DFT results

PBEsol ΔSCF on r2SCAN geometries run on Ti3AlC(001)/m-HfO2(001)/Ti3AlC(001) stack, O atom (bonded to 2 Hf at 2.01 to 2.02 Å and 1 Ti at 2.11 Å; 2.9 Å from the defect's centre; 2.1 Å into the monoclinic HfO2(001) from the electrode's outer plane) at interstitial B (0.6 Å outside the electrode's outer plane) in a stack (remark: atoms' shifts narrowly missed their lab check; one small model of the interface; the stack's own moments are left out) finished: core-level O 1s binding-energy shift (relative to the same atom without the defect) = -0.27 eV, initial-state part of the O 1s shift (relative to the same atom without the defect) = -0.31 eV, final-state (screening) part of the O 1s shift (relative to the same atom without the defect) = 0.04 eV
rev-vdW-DF2 run on bare RuO2(110) surface, ordered monolayer of the sulfonic acid C12H26O3S (R-SO3H → RSO3* + H*, R = dodecyl, H* on a surface anion), 5.1 molecules per nm², 2 per cell (remark: not checked against measurements; r2SCAN+rVV10's magnetism here may be an artefact; not every molecule is bonded to the surface; protons moved, so the layer isn't quite the equation's product; without spin, though the layer may be magnetic) finished: reaction energy per molecule (from the uncoated surface and the gas, negative if favourable) = -2.88 eV, reaction energy per area (from the uncoated surface and the gas, negative if favourable) = -14.7 eV/nm²